Ru6ZnP4 (No. 187); r2SCAN; optical dielectric constant (real part, 633 nm) 5.9; Im(ε) at 633 nm 26